Within r²SCAN, Hf2Pt2ZnHg in C2/m, monoclinic ((001) plane strained biaxially by +1.6%, remaining dimensions unchanged) is found to have a lowest optical phonon frequency at Γ (imaginary shown as negative) of 48.71 cm⁻¹.